Simulation summary

Formula & Symmetry & Case & Functional & Remark & Result \\
\hline
α-cristobalite SiO$_2$(101) surface with 4.9 single silanol groups per nm² & - & gain peak (mostly the O-H stretch of hydrogen-bonded OH bonded to Si; the higher in wavenumber of 2 such) in the infrared difference spectrum (after less before, reacting groups only, field normal to the surface, 20 cm-1 line width) of the step Ru(chd)(CO)3 → Ru(chd)(CO)2* + CO (chd = 1,3-cyclohexadiene), 1.6 nm² cell & r2SCAN+rVV10 & not checked against measurements; the product may have lower forms & IR intensity gain per cell, expressed as a single line of equal peak height 62 km/mol \\
HBr adsorbed on bare TaC(100) & - & coverage 0.78 per nm², reacted: split into Br (on Ta) and H (on Ta), 1 Br-H bond opened & r2SCAN+rVV10 & - & net Bader charge on the adsorbate's original atoms -1.09 e; adsorption-induced work function change 0.89 eV \\
Ru diffusion along the symmetrical [1$\bar{1}$0] tilt boundary (Σ = 3, (111) boundary plane) in body-centred cubic Mo & - & - & r2SCAN & this method missed its lab check & relative energy of substitutional Ru, referenced to the most stable Ru state there 0.00 eV; Ru interstitial(cy) energy relative to the Ru ground-state configuration there 0.73 eV \\
interstitial O near SiO$_2$ on Si-strained Si$_{0.5}$Ge$_{0.5}$(001) & - & 2.4 Å into the amorphous SiO2 from interface 1, bonded to 2 Si at charge 0, bonded to 2 Si at charge -2 & HSE06 & one site in one model; the defect moves or rebonds away from this site; its depth differs with its charge; this method missed its lab check & isotropic 17O hyperfine splitting constant of the atom bearing the most spin density, in the -1 charge state -42.5 MHz \\
wurtzite GaN & P63mc & Sc on Ga's site next to a vacancy of Ga, charge -2, spin 1/2, about C1 symmetry & HSE06 & - & combined contribution of all gallium atoms to the net spin magnetisation -0.01 electrons; combined contribution of all nitrogen atoms to the net spin magnetisation 1.01 electrons; combined contribution of all scandium atoms to the net spin magnetisation 0.00 electrons \\
gaseous ScEt3 & - & name: triethylscandium & binary-encounter-Bethe (BEB) theory on G0W0 levels//ωB97X-D3(BJ) & not checked against measurements & Maxwellian EII rate coefficient at kT_e = 2 eV 1.2e-15 m³/s; Maxwellian EII rate coefficient at kT_e = 3 eV 7.6e-15 m³/s; Maxwellian EII rate coefficient at kT_e = 5 eV 4e-14 m³/s; Maxwellian EII rate coefficient at kT_e = 10 eV 1.8e-13 m³/s \\
an O vacancy with added 2 H near the interface of Hf0.5Zr0.5O2/SiO2 on Si(001) & - & 0.1 Å into the amorphous SiO2 from interface 2, the first interface of SiO2 with Hf0.5Zr0.5O2 & HISS & one site in one model; the same calculation in HSE06 missed its lab check & ε(+2/0) − E$_{VBM}$, Si 0.52 eV \\
commensurately strained Al$_{0.25}$Ga$_{0.75}$N on (0001) GaN & - & N atom (bonded to 4 Ga at 1.93 to 1.97 Å; 3.2 Å from the defect's centre; 4.2 Å into the GaN from the interface at the Ga face (0001) of GaN) at an N vacancy (charge +1; 4.2 Å into the GaN from the interface at the Ga face (0001) of GaN) in a stack & PBEsol ΔSCF on HSE06 geometries & atoms' shifts narrowly missed their lab check; one small model of the interface; the alloy is an ordered stand-in & ΔBE(N 1s) vs. the interior average of defect-free GaN 0.37 eV; N 1s binding energy shift due to initial-state effects, relative to the line averaged over the GaN interior before the defect is introduced 0.49 eV; N 1s core-level shift due to final-state screening, measured from the interior average of the GaN with the defect absent -0.12 eV \\
BaF2(111) & - & reaction BaI* + F* + SiI4(g) → BaI2* + SiFI3(g) at a top Ba atom (originally bonded to 7 F), 1.48 nm² cell & RPBE//r2SCAN+rVV10 & not checked against measurements; a state may be metastable & reaction energy of the ligand's uptake -0.40 eV \\
wz-GaN:Be,Hf with 4.17% Be and 4.17% Hf as percentages of all cation sites & - & stress-free, one quasi-random Ga44Be2Hf2N48 cell & HSE06 & not checked against measurements & √(C$_{33}$^D/ρ) 7.83 km/s \\
gaseous Fe(O2CH)2 & - & name: bis(formato)iron & binary-encounter-Bethe (BEB) theory on G0W0 levels//ωB97X-D3(BJ) & not checked against measurements & Maxwellian EII rate coefficient at kT_e = 2 eV 1.5e-16 m³/s; Maxwellian EII rate coefficient at kT_e = 3 eV 1.5e-15 m³/s; Maxwellian EII rate coefficient at kT_e = 5 eV 1.2e-14 m³/s; Maxwellian EII rate coefficient at kT_e = 10 eV 7.2e-14 m³/s \\
pristine copper (100) substrate & - & surface Cu atom (bonded to 8 Cu, and to P of the adsorbate; 0.1 Å above the adsorbate-free surface's top heavy atom) beside intact adsorbed PH3, coverage 0.99 per nm² & r2SCAN+rVV10 & - & min. Cu-Cu bond distance 2.54 angstrom; largest bonded Cu–Cu distance 2.55 angstrom; Cu–P bond length to the adsorbate 2.22 angstrom \\
monoclinic HfO2 & P21/c & La on Hf's site next to Zr on Hf's site, net spin 1 μB at charge 0 and 0 μB at charge -1 & r2SCAN & from an extrapolated curve; such values missed their lab check & reorganization energy in charge state 0, from the optimized geometry of charge state -1 0.69 eV; HR factor, q = 0, starting at the q = -1 geometry 23 \\
unsupported 6-cation-layer ZrO$_2$ (110) slab cleaved from the tetragonal P42/nmc phase & - & indexed on a 3.6 × 3.6 × 5.2 Å cell, with 1 × (3 O replaced by 2 N) on each face per 26 Å² cell & r2SCAN+rVV10 & not checked against measurements; it may have no barrier to the lower form; only metastable & in-plane surface stress τ in the direction of the 5.08 Å cell vector (positive in tension) -0.81 N/m; surface stress σ$_s$ perpendicular to the 5.08 Å cell vector (negative if compressive) 2.64 N/m; absolute value of the shear surface stress τ$_{xy}$ with x parallel to the 5.08 Å lattice vector 0.03 N/m \\
h-boron nitride & - & C at the B position next to a missing B atom, at the measured lattice, charge -2 & r2SCAN & such values missed their lab check, which had only other elements & B 1s binding energy shift relative to defect-free bulk in the initial-state approximation (single atom 4.2 Å from the defect centre) -1.03 eV \\
gaseous P(NEt2)2(OH) & - & name: bis(diethylamino)(hydroxy)phosphine & binary-encounter-Bethe (BEB) theory on Hartree-Fock orbitals with an ωB97M-V threshold & not checked against measurements & total electron-impact ionization cross section at 50 eV 28.3 Å²; total electron-impact ionization cross section at 70 eV 30.3 Å²; total electron-impact ionization cross section at 100 eV 29.7 Å²; total electron-impact ionization cross section at 200 eV 23.8 Å²; total electron-impact ionization cross section at 500 eV 14.0 Å²; total electron-impact ionization cross section at 1000 eV 8.50 Å² \\